DFT results

[r2SCAN meta-GGA] Mg3ZnS4 [Pmn21]: density = 2.53 g/cm³, formation energy ΔEcp relative to the most competing phases = 24 meV/atom, cohesive energy Ec = 3.77 eV atom⁻¹